Computed values

Mg on Al's site next to a vacancy of O in alpha-Al2O3 (space group R-3c) (net spin 1 μB at charge 0 and 0 μB at charge -1) was studied in HISS (remark: such values missed their lab check), where its vertical emission energy if radiative (electron capture at charge 0) equals 2.36 eV, its vertical photoionization energy (electron release from charge -1) equals 5.76 eV, its vertical emission energy if radiative (hole capture at charge -1) equals 3.68 eV and its vertical photoionization energy (hole release from charge 0) equals 7.08 eV.